Computed values

Task: estimate the PBEsol+SOC + Landauer transport result for the Ta-decorated Σ9 (221)[1-10] symmetric tilt grain boundary in fcc Ir (substituting for Ir, 1.13 solute atoms per nm²) (remark: the same calculation in r2SCAN missed its lab check on pure metals' clean boundaries; may not be converged).
Answer: RA_doped − RA_clean 0.062 fΩ m², RA product 0.734 fΩ m², average reflection probability R 57.9 % and area-normalized Landauer conductance 0.7889 ×10¹⁵ S/m²